First-principles data

OFR2 run on TiRhP (Pnma), on the lattice of ZrRhP finished: mean density of states in a window of roughly ±0.4 eV centred on E_F = 0.476 states/eV per atom
HSE12 run on Ir2Rh4Al3Ga3 (Pmmm), +1.6% uniaxial strain along [100] (remark: doubtful: the average over energy may be far from the value at the Fermi level itself, and can even change the other way) finished: mean density of states in a window of roughly ±0.4 eV centred on E_F = 0.203 states/eV per atom
HSE06 run on YAuZn (Pnma) finished: mean density of states in a window of roughly ±0.4 eV centred on E_F = 0.492 states/eV per atom
vdW-DF-C09 run on Hf3Ru2Ni (I4/mmm), I4/mmm order with 67% unlike pairs finished: mean density of states in a window of roughly ±0.4 eV centred on E_F = 0.654 states/eV per atom